Computed values

Compound  Symmetry  Case  Method  Result
cubic NiCu₃ intermetallic  Pm3̄m  -  r2SCAN  heat of formation 0.03 eV atom⁻¹
tetragonal Be₂SiO₄  I4̄  temperature: 300  Boltzmann equation in r²SCAN  directionally averaged lattice thermal conductivity κL at 300 K from the r2SCAN phonon BTE 83.27 W/(m·K); lattice thermal conductivity along the least conductive direction at 300 K (BTE, r2SCAN) 78.05 W/(m·K); κL,max/κL,min at 300 K (r2SCAN, BTE) 1.10; average frequency-normalised phonon linewidth at 300 K (Boltzmann transport, r2SCAN) 0.33 %; Wigner coherence term as a fraction of the total lattice thermal conductivity at 300 K (r2SCAN, Boltzmann transport) 0.13 %
Cu4AlSi  Amm2  (001) surface  r2SCAN  surface energy 1.08 J m⁻²
tetragonal Al₄Si₃O₁₂  I4̄2d  temperature: 300  Boltzmann equation in r²SCAN  directionally averaged lattice thermal conductivity κL at 300 K from the r2SCAN phonon BTE 21.59 W/(m·K); κ_lat along the lowest-conductivity axis (T = 300 K, r²SCAN) 16.4 W/(m·K); κL,max/κL,min at 300 K (r2SCAN, BTE) 1.47; average frequency-normalised phonon linewidth at 300 K (Boltzmann transport, r2SCAN) 0.65 %; Wigner coherence term as a fraction of the total lattice thermal conductivity at 300 K (r2SCAN, Boltzmann transport) 4.63 %
cubic CoNi₃Si₈ (cobalt nickel silicide)  Pm3̄m  spin-orbit: if heavy  r2SCAN  r2SCAN electron-phonon resistivity at 300 K in the lowest-resistivity direction, including any SOC correction 7.87 μΩ·cm; r2SCAN electrical resistivity anisotropy ratio (max/min, including any SOC correction) 1.00; r2SCAN Ziman electron-phonon resistivity at 77 K, SOC-corrected where applicable 0.75 μΩ·cm; r2SCAN phonon-limited temperature coefficient of resistivity α at 300 K with any correction for spin-orbit coupling 0.417 % per K; Drude scattering time τ at 300 K 27.5 fs; r2SCAN plasma frequency 4.76 eV
Sm2B4O9  P-1  (10-1) surface  r2SCAN  surface energy 0.87 J m⁻²
orthorhombic NOBF₄  Pnma  -  BSE on r²SCAN  O K-edge XLD 12.95 Mb; energy of the first O K-edge peak below the conduction band minimum (BSE) 7.6 eV
tetragonal ordered Hg₀.₂₅Cd₀.₅Zn₀.₂₅Se  I4̄2m  -  r²SCAN+rVV10  κph,a (300 K, r2SCAN BTE) 1.45 W/(m·K); lattice thermal cond. κ_latt ∥ b (T = 300 K, r2SCAN, Boltzmann eq.) 1.45 W/(m·K); c-axis κ_lat at 300 K from first-principles Boltzmann transport (r²SCAN) 1.35 W/(m·K); phonon mean free path at 50% cumulative lattice thermal conductivity at 300 K (BTE, r2SCAN) 19.3 nm; isotope-pure κph at T = 300 K, averaged over directions (BTE, r2SCAN) 1.42 W/(m·K); Γ_4ph/Γ_total of heat-carrying phonons (r2SCAN+vdW, 300 K) 34 %
orthorhombic VCuLi₂Se₂S₂  Pmn2₁  -  Boltzmann equation in r²SCAN  Wigner coherence term as a fraction of the total lattice thermal conductivity at 300 K (r2SCAN, Boltzmann transport) 3.85 %; r2SCAN anisotropy ratio (max/min) of the lattice thermal conductivity κL at 300 K 1.8; κ_lat along the lowest-conductivity axis (T = 300 K, r²SCAN) 2.32 W/(m·K); mean relative phonon linewidth at 300 K (r2SCAN) 2.9 %; directionally averaged lattice thermal conductivity κL at 300 K from the r2SCAN phonon BTE 3.17 W/(m·K)
monoclinic GaYLuSbO₇  C2/c  -  HSE06, with r²SCAN's spin-orbit correction  theoretical photodiode Eg 4.81 eV
triclinic KMo₂O₄ (potassium molybdenum oxide)  P1̄  -  HSE06  atomic volume 13.4 Å³/atom
SrSnSe2  R-3m  -  HSE06  assured electron complexity factor (HSE06) 1.1; assured electron density-of-states effective mass (HSE06) 0.28 m0; smallest HSE06 direct gap between the first and second conduction bands near the band edge (up to 5 eV) 1.14 eV; average effective mass of the heavier carrier (HSE06) 0.37 m0